At the GGA-PBEsol level, As2Sb2SeTe5 (space group Pm) shows a theoretical Eg (direct) of 0.366 eV.

According to GGA-PBEsol, Hf2Si3C5 (space group P3m1) (+3% biaxial strain in the (11-20) plane, other dimensions held) has a frequency of the lowest Γ-point optical mode (negative values denote imaginary frequencies) of 27.19 cm⁻¹.

According to DFT-LDA, AlInGa2S6 (space group No. 146) has an atomic volume of 18.3 A^3/atom.

According to DFT-LDA, Sn3Sb4 (space group No. 176) (remark: without LO-TO splitting) has a highest phonon wavenumber at q = 0 (without LO–TO splitting) of 175 cm⁻¹.